Calculated properties

| crystal | system | functional | remark | energy of formation from bulk rutile (P42/mnm), free HCl and free H₂O at 0 K [meV per cation] | bulk energy difference ΔE (parent crystal minus P42/mnm rutile) [meV per cation] |
|---|---|---|---|---|---|
| a free-standing (101) film of 4 cation layers cut from anatase (I41/amd) TiO2 | 2×1 cell, with 1 × (O replaced by 2 Cl) on each face per 39 Å² cell | r²SCAN+rVV10 | not checked against measurements; these methods wrongly put other TiO2 phases below rutile | 120.8 | -4.3 |